G0W0@r²SCAN run on LuAlO3 (space group Pnma), start: r²SCAN finished: minimum direct gap minus fundamental gap from G0W0 on top of r2SCAN = 0.00 eV